| Compound | Case | Method | Remark | Result |
|---|---|---|---|---|
| amorphous phase of InGaZnO4 (270 K/ps quench) | Ga atom (bonded to 4 O; 3.35 Å from the defect) at an O vacancy (charge +2; the missing O was bonded to 2 In, 1 Ga and 1 Zn; nearest metals In at 2.3 Å, Zn at 2.5 Å, In at 3.0 Å, Ga at 3.3 Å and Ga at 3.4 Å) | HSE06 on r2SCAN geometries | such values missed their lab check; a learned potential made the glass; includes a lasting rearrangement of the glass | ⁷¹Ga QCC (C_Q) 27.6 MHz |
| non-crystalline In–Ga–Zn oxide with [In]:[Ga]:[Zn] = 2:2:1 | Ga atom (bonded to 5 O; 2.38 Å from the defect) at interstitial H (charge -1; as a hydroxyl; nearest metals Ga at 2.4 Å, Zn at 2.6 Å, Zn at 2.6 Å, In at 2.8 Å and Ga at 2.9 Å) | DFT-r2SCAN | such values missed their lab check; a learned potential made the glass; it may ionize in a larger cell; metals trap two of the electrons, and in HSE06 such forms are almost never as stable as charge +1 | ⁷¹Ga QCC (C_Q) 17.0 MHz; asymmetry parameter η of the electric field gradient tensor 0.61 |
| non-crystalline In–Ga–Zn oxide with [In]:[Ga]:[Zn] = 2:1:1 | Ga atom (bonded to 4 O at 1.80 to 1.93 Å) (the lower in coupling of 2 such), quenched sample no. 5, free of defects | HSE06 on r2SCAN geometries | such values missed their lab check; a learned potential made the glass | ⁷¹Ga QCC (C_Q) -19.1 MHz |
| Ga-Zn-O in the amorphous phase (Ga:Zn at. ratio 1:1) | Ga atom (bonded to 4 O at 1.80 to 1.86 Å) (the lower in coupling of 2 such), quenched sample no. 1, free of defects | DFT-r2SCAN | such values missed their lab check; a learned potential made the glass | ⁷¹Ga QCC (C_Q) -18.0 MHz; asymmetry parameter η of the electric field gradient tensor 0.33 |
| In-Ga-O in the amorphous phase (In:Ga at. ratio 1:5) | Ga atom (bonded to 5 O; 3.59 Å from the defect) at interstitial H (charge +1; as a hydroxyl; nearest metals Ga at 2.3 Å, Ga at 2.6 Å, Ga at 2.6 Å, Ga at 2.7 Å and Ga at 2.9 Å) | HSE06 on r2SCAN geometries | such values missed their lab check; a learned potential made the glass | ⁷¹Ga QCC (C_Q) 18.1 MHz |
| In-Ga-O in the amorphous phase (In:Ga at. ratio 2:1) | Ga atom (bonded to 5 O; 2.51 Å from the defect) at interstitial H (charge +1; as a hydroxyl; nearest metals Ga at 2.5 Å, Ga at 2.6 Å, Ga at 2.6 Å, In at 2.8 Å and In at 2.9 Å) | DFT-r2SCAN | such values missed their lab check; a learned potential made the glass | ⁷¹Ga QCC (C_Q) -23.5 MHz; asymmetry parameter η of the electric field gradient tensor 0.44 |
| In-Ga-O in the amorphous phase (In:Ga at. ratio 1:2) | Ga atom (bonded to 4 O; 2.41 Å from the defect) at an O vacancy holding two H (charge +2; as one H on metal and a hydroxyl; the missing O was bonded to 4 Ga; nearest metals Ga at 1.8 Å, Ga at 2.0 Å, Ga at 2.2 Å, Ga at 2.2 Å and Ga at 3.3 Å) | LAK on r2SCAN geometries | such values missed their lab check; a learned potential made the glass | ⁷¹Ga QCC (C_Q) 29.2 MHz |
| amorphous In-Ga-Zn oxide (In:Ga:Zn = 4:2:3) | Ga atom (bonded to 5 O; 3.75 Å from the defect) at an O vacancy holding one H (charge -1; as H on metal; the missing O was bonded to 3 In and 1 Zn; nearest metals In at 1.9 Å, In at 2.2 Å, In at 2.2 Å, In at 2.4 Å and Zn at 2.9 Å) | HSE06 on r2SCAN geometries | such values missed their lab check; a learned potential made the glass; it may ionize in a larger cell; metals trap two of the electrons, and in HSE06 such forms are almost never as stable as charge +1 | ⁷¹Ga QCC (C_Q) 22.7 MHz |
| non-crystalline In–Ga–Zn oxide with [In]:[Ga]:[Zn] = 1:3:2 | Ga atom (bonded to 4 O; 2.86 Å from the defect) at interstitial H (charge -1; as H on metal; nearest metals In at 1.7 Å, Zn at 1.9 Å, Ga at 2.3 Å, Ga at 2.9 Å and In at 3.3 Å) | LAK on r2SCAN geometries | such values missed their lab check; a learned potential made the glass; usually not the lowest form at this charge | ⁷¹Ga QCC (C_Q) 13.6 MHz |
| a-Ga2O3 | Ga atom (bonded to 5 O at 1.87 to 2.12 Å), quenched sample no. 2, free of defects | r2SCAN with semicore states | such values missed their lab check; a learned potential made the glass | ⁷¹Ga QCC (C_Q) -19.4 MHz |
| non-crystalline In–Ga–Zn oxide with [In]:[Ga]:[Zn] = 2:1:2 | Ga atom (bonded to 4 O at 1.78 to 1.90 Å), quenched sample no. 2, free of defects | DFT-r2SCAN | such values missed their lab check; a learned potential made the glass | ⁷¹Ga QCC (C_Q) -23.4 MHz; asymmetry parameter η of the electric field gradient tensor 0.61 |
| non-crystalline In–Ga–Zn oxide with [In]:[Ga]:[Zn] = 1:3:6 | Ga atom (bonded to 4 O; 3.61 Å from the defect) at interstitial H (charge -1; as H on metal; nearest metals Zn at 1.6 Å, Zn at 1.7 Å, Zn at 2.7 Å, Zn at 3.0 Å and Zn at 3.0 Å) | LAK on r2SCAN geometries | such values missed their lab check; a learned potential made the glass; usually not the lowest form at this charge | ⁷¹Ga QCC (C_Q) -18.7 MHz |